| crystal | space group | theory | result |
|---|---|---|---|
| tetragonal Ta₃Se₂ | I4/mmm | r2SCAN+D4 | density 11.84 g/cm³; states at Fermi level 0.347 per eV per atom |
| trigonal In₂SbSeS | P3̄m1 | r2SCAN+rVV10 | density 5.19 g/cm³; energy above competing phases 40 meV/atom; cohesive energy 3.29 eV/atom |
| CuPt-type InGaAs₂ | - | r2SCAN+rVV10 | density 5.48 g/cm³; energy above competing phases 34 meV/atom; cohesive energy 3.31 eV/atom |
| orthorhombic TaOsIr₂ | Cmcm | DFT-r2SCAN | density 21.15 g/cm³; energy above competing phases 15 meV/atom; cohesive energy 8.13 eV/atom; states at Fermi level 0.65 per eV per atom |
| tetragonal CoPd | P4/nmm | DFT-r2SCAN | density 10.60 g/cm³; energy above competing phases 32 meV/atom; cohesive energy 4.40 eV/atom; states at Fermi level 0.73 per eV per atom |
| ScTi3C4 | R-3m | DFT-r2SCAN | density 4.58 g/cm³; energy above competing phases 77 meV/atom; cohesive energy 6.87 eV/atom; states at Fermi level 0.25 per eV per atom |
| Ca6Y2O9 | P-3m1 | DFT-r2SCAN | density 3.95 g/cm³; energy above competing phases 44 meV/atom; cohesive energy 6.09 eV/atom |
| rhombohedral Ti₂(OH)₂C | R3̄m | r2SCAN+D4 | density 3.96 g/cm³; energy above competing phases 259 meV/atom; states at Fermi level 0.28 per eV per atom |
| tetragonal KNaIr₄Zn₂Ge₄ | P4mm | r2SCAN+rVV10 | density 9.18 g/cm³; energy above competing phases 33 meV/atom; cohesive energy 4.64 eV/atom; states at Fermi level 0.29 per eV per atom |
| triclinic GdGe₃₉AsSe₃₂S₇ | P1 | DFT-r2SCAN | density 4.89 g/cm³; energy above competing phases 96 meV/atom; cohesive energy 3.46 eV/atom |
| hexagonal Pr₄Th₆H₆Se₁₅ | P6₃/m | DFT-r2SCAN | density 7.57 g/cm³; energy above competing phases -13 meV/atom |
| monoclinic Na₂TiMoO₆ | C2 | DFT-r2SCAN | density 3.76 g/cm³; energy above competing phases 103 meV/atom; cohesive energy 5.41 eV/atom |